Simulation summary

| compound | symmetry | theory | remark | E_mix (ref. Pd4Te and Pd4Se, both Fdd2) [meV per atom] |
|---|---|---|---|---|
| Pd8TeSe | C2 | DFT-r2SCAN | doubtful: the cell and its end members may not have kept one structure | -1.494 |